Calculated properties

A neutral Ag-site vacancy (VAg) (site 3 of 4) in Ag₆AlSn (Pmm2) (32-site supercell, all Δμ = 0 relative to the elemental phases) was studied in PBE (remark: doubtful), where its defect formation enthalpy ΔHf equals 0.58 eV. A 2D form of MnPtS₄ was studied in LDA, where its calculated energy band gap equals 0.43 eV. ordered W₀.₇₅Mo₀.₂₅S₂ (Cm) was studied in PBE+D3(BJ), where its mean bond length at the W site for 6-fold coordination equals 2.405 Å. A Ga-on-Ge substitution (GaGe) in WGeSi (I4mm) (1 of 9 replaced) was studied in optB88-vdW (remark: doubtful: it includes the strain energy of another functional's geometry), where its substitution energy E_sub equals -0.29 eV. A Ge-on-Pb substitution (GePb) in Li₆PtPb₂ (P-62m) (1 of 6 replaced) was studied in PBEsol, where its length of lattice vector a equals 7.710 Å, its lattice parameter c equals 3.103 Å and its relative variation of the volume per atom equals -2.484 %. A Nb-on-Zr substitution (NbZr) in t-ZrO₂ (12.5% Nb doping, -0.5% biaxial strain in the (001) plane) was studied in PBEsol, where its cell spin magnetic moment equals 1 μ_B. Within PBEsol, a body-centered tetragonal In(0 0 1) slab (t_film = 10.8 Å) (remark: doubtful) is found to have a density of electronic states g(E) within roughly 0.2 eV on either side of the Fermi level of 0.615 states/eV per atom. Pt2Pd4Si3 (Amm2) was studied in PBEsol, where its ΔEf equals -0.76 eV/atom.